Calculated properties

crystal & case & method & remark & result \\
\hline
inward N diffusion at the FM Ni(111) surface & initial state: most stable subsurface site down to 2.15 Å, final state: most stable site 2.15–4.3 Å deep, moving atom: the most weakly adsorbed of 2 N per cell (4.2 nm⁻²), others remain adsorbed & BEEF-vdW on rescaled rev-vdW-DF2 geometries & not checked against measurements; not the effective barrier, as the route passes a lower minimum that would trap the atom & ETS − EIS without zero-point energy 1.81 eV \\
4H-SiC & V_Si-Oᵢ complex, Si_h site, net magnetic moment 0 μB when the charge is 0 and 1 μB when it is -1 & r2SCAN & the same atoms are lower as another defect; the spin is unsure; may be a broken-symmetry spin state; such barriers missed their lab check, and real ones can be far lower & nonradiative hole capture barrier in the Marcus approximation, charge state -1 before capture 1.12 eV \\
metathesis reaction RuH(O)F₃ + SiH₄ → RuH₂(O)F₂ + SiH₃F in the gas phase & - & CCSD(T)//ωB97X-D3(BJ) & not checked against measurements; a species has a lower, rearranged form & ΔH_rxn at 298 K -167.7 kJ/mol \\
a-In–Ga–Zn–O with cation ratio In:Ga:Zn = 10:1:1 & O atom (bonded to 2 In and 1 Ga; 2.76 Å from the defect) at an O vacancy (charge +2; the missing O was bonded to 4 In; nearest metals In at 2.1 Å, In at 2.4 Å, In at 2.4 Å, In at 2.7 Å and In at 3.6 Å) & r2SCAN & not checked against measurements; a learned potential made the glass; without the cell's charged background, about 0.2 eV higher per unit of positive charge; with the core hole its sign may differ & initial-state O 1s core-level shift (CLS) from the mean O binding energy in the defect-free film 0.17 eV; ΔEB(O 1s, initial state) with respect to the same site in the defect-free cell 0.50 eV \\
polar orthorhombic (Pca21) Hf0.5Zr0.5O2 with La on 3.12% of the cation sites and F on 1.56% of the anion sites & stress-free, one quasi-random Zr16Hf15LaO63F cell, uniform polarization reversal through the tetragonal structure & r2SCAN+rVV10 & not checked against measurements & ferroelectric switching energy barrier 57.2 meV per formula unit; energy difference between the reversed and initial states at fixed dopant positions 2.9 meV per formula unit; spontaneous polarisation along c, taken as half the switched charge 51.4 μC/cm2 \\
SrF₂(111) & reaction SrI* + F* → Sr vacancy + SrFI(g) at a top Sr atom (originally bonded to 7 F), A = 1.29 nm² per surface cell & RPBE//r2SCAN+rVV10 & not checked against measurements & ΔE_des of the etch product 4.64 eV \\
amorphous InGaZnO4 (cooled at 270 K/ps) & O atom (neighbours Ga at 1.84 Å (which has 4 O), Zn at 1.97 Å (4 O), In at 2.08 Å (3 O); 2.93 Å from the defect) at an O vacancy with one H 3.5 Å away (charge -1; as H on metal; the missing O was bonded to 1 In and 3 Zn; the metals nearest to the vacant site are In at 1.6 Å, In at 1.8 Å, Zn at 2.0 Å, Zn at 3.6 Å and In at 3.9 Å) & r2SCAN & not checked against measurements; a learned potential made the glass; metals trap two of the electrons, and in HSE06 such forms are almost never as stable as charge +1; includes a lasting rearrangement of the glass; without the cell's charged background, about 0.2 eV higher per unit of positive charge; with the core hole its sign may differ & initial-state O 1s core-level shift (CLS) from the mean O binding energy in the defect-free film 0.56 eV; ΔEB(O 1s, initial state) with respect to the same site in the defect-free cell 0.84 eV \\
amorphous oxide of In and Ga in the atomic ratio 1:5 & H atom (neighbours Ga at 1.74 Å (which has 4 O), Ga at 1.77 Å (4 O); nearest O at 2.41 and 2.42 Å) at an O vacancy with two H 4.2 and 7.2 Å away (charge +2; as one H on metal and a hydroxyl; the missing O was bonded to 3 Ga; the metals nearest to the vacant site are Ga at 1.9 Å, Ga at 2.2 Å, Ga at 2.3 Å, Ga at 3.0 Å and Ga at 3.0 Å) & r2SCAN & such values missed their lab check, which had only other elements; a learned potential made the glass & ²H quadrupole coupling C_Q (eQV_zz/h) -0.040 MHz; ηQ 0.88 \\
a-In–Ga–Zn–O with cation ratio In:Ga:Zn = 1:1:2 & O atom (bonded to 1 Ga and 2 Zn; 3.18 Å from the defect) at an O vacancy (charge 0; the missing O was bonded to 2 Ga and 1 Zn; nearest metals Zn at 1.5 Å, Ga at 1.8 Å, Ga at 2.1 Å, Zn at 3.1 Å and Zn at 3.3 Å) & HSE06 on r2SCAN geometries & such values missed their lab check; a learned potential made the glass; includes a lasting rearrangement of the glass & oxygen-17 quadrupolar coupling C_Q 4.94 MHz \\
amorphous oxide of In and Zn in the atomic ratio 1:3 & In atom (bonded to 5 O; 3.21 Å from the defect) at an O vacancy with one H 2.4 Å away (charge -1; as H on metal; the missing O was bonded to 1 In and 3 Zn; the metals nearest to the vacant site are In at 1.7 Å, Zn at 1.8 Å, Zn at 2.0 Å, Zn at 2.3 Å and In at 3.3 Å) & r2SCAN & not checked against measurements; a learned potential made the glass; it may ionize in a larger cell; metals trap two of the electrons, and in HSE06 such forms are almost never as stable as charge +1; without the cell's charged background, about 0.2 eV higher per unit of positive charge; with the core hole its sign may differ & initial-state In 1s core-level shift (CLS) from the mean In binding energy in the defect-free film 0.43 eV; ΔEB(In 1s, initial state) with respect to the same site in the defect-free cell 0.02 eV \\
electron-impact ion-pair formation from gas-phase PCl₂(NiPr₂) giving PCl(NiPr₂)⁺ and Cl⁻ & - & B2GP-PLYP-D3(BJ)//ωB97X-D3(BJ) & not checked against measurements & minimum energy thermochemically required for the reaction at 0 K 6.22 eV \\
H₂S/zb-ZnS(110) (one molecule per top-layer Zn, 1/3 dissociated into SH and H) & band of the bend of SH bonded to three Zn (the lower in wavenumber of 2 such; one mode per cell) at the reacting site before the step S-H* + HfCl4 → S-HfCl3* + HCl, A_cell = 1.2 nm² & r2SCAN+rVV10 & not checked against measurements & infrared intensity per cell for polarization perpendicular to the surface 0.6 km/mol \\